Within r2SCAN+rVV10, perovskite CaTiO3:Sn (3 Sn_Ti per 8 f.u.) (one quasi-random realization, no residual stress) (remark: not checked against measurements) is found to have a formation energy relative to 0.625 perovskite CaTiO3 + 0.375 perovskite CaSnO3 of 38.9 meV per formula unit.